DFT results

Formula, Symmetry, System, Functional, Remark, Result
"initially bare NiSi(010) surface (Pnma, shortest axis b) at an adsorbed O coverage of 28.3 nm⁻²", -, "reaction O(g) → O(surface), surface area of 1.13 nm² per cell", rev-vdW-DF2//r²SCAN+rVV10, "not checked against measurements; a rebuilt layer, which a real surface needn't reach; r2SCAN+rVV10's magnetism here may be an artefact; the starting surface has a lower form", mean reaction energy between zero coverage and this coverage -6.88 eV
low-density amorphous structure of InGaZnO4 at 5.53 grams per cubic centimetre, -, "O atom (bonded to 2 Ga and 1 Zn; 3.47 Å from the defect) at an O vacancy with one H 2.2 Å away (charge -1; as H on metal; the missing O was bonded to 2 In and 1 Ga; the metals nearest to the vacant site are In at 1.4 Å, In at 1.9 Å, Ga at 2.9 Å, Zn at 3.0 Å and Ga at 3.1 Å)", HSE06 on r²SCAN geometries, "such values missed their lab check; a learned potential made the glass; it may ionize in a larger cell; metals trap two of the electrons, and in HSE06 such forms are almost never as stable as charge +1", ¹⁷O C_Q -5.26 MHz
wurtzite AlN, P63mc, "Zr on Al's site next to interstitial N, charge -1, spin 1/2, about C1 symmetry, nucleus: Zr with 5 N at 2.04 to 2.13 Å, part of the defect, 2.04 Å from the atom with the most spin", DD-PBE0 on HSE06 geometries, this charge is never the stable one; the isotropic part is numerically unsure by about 3 MHz; the isotropic part lacks core polarization, ⁹¹Zr Fermi contact term A_iso 19.9 MHz
diffusion of the pair of substitutional Al and a vacancy on Si sites along the coincidence interface of tetragonal MoSi2(110) with Ti-terminated TiN(111), -, "matched at 4:9 surface cells, rotated by 0.1°, TiN strained by 0.9% and 0.6%", r²SCAN, this method missed its lab check; an idealized interface, "migration energy barrier in the [-111] direction 2.07 eV; Em (in-plane, ⊥ [-111]) 2.07 eV; lowest-direction migration energy relative to bulk 1.47 eV; migration barrier in the easiest direction minus the bulk's, plus the segregation energy 0.62 eV"